First-principles data

Within r2SCAN+rVV10, cubic Pt(110) grown on tetragonal PaAs2(001), fit 2 is found to have an ideal work of separation of 3.34 J/m^2, a shortest nearest-neighbor distance across the interface of 2.57 Å and a contact potential difference Φ(Pt) − Φ(PaAs2) of 0.896 eV. the GaSb0.25As0.75–In0.0625Al0.25Ga0.6875As0.9375Sb0.0625 heterointerface, (001) orientation, at the in-plane lattice constant of GaAs was studied in HSE06 + spin-orbit coupling, where its conduction band offset (In0.0625Al0.25Ga0.6875As0.9375Sb0.0625 relative to GaSb0.25As0.75) equals 0.0887 eV, its valence band offset (GaSb0.25As0.75 relative to In0.0625Al0.25Ga0.6875As0.9375Sb0.0625) equals 0.388 eV, its theoretical bandgap of GaSb0.25As0.75 equals 0.941 eV and its theoretical bandgap of In0.0625Al0.25Ga0.6875As0.9375Sb0.0625 equals 1.42 eV. Within r2SCAN+rVV10, rhombohedral PtCoO2(0001) grown on cubic SrTe(100) (remark: this method failed a lab check: work of separation) is found to have an ideal work of separation of 2.32 J/m^2. Within r2SCAN+rVV10 with HSE06 band edges, monoclinic Ga2S3(010) contacted by cubic Ag(110) (remark: this method failed a lab check: a barrier's change between two metals on one substrate) is found to have an n-type Schottky barrier of 1.21 eV and a p-type Schottky barrier of 1.76 eV.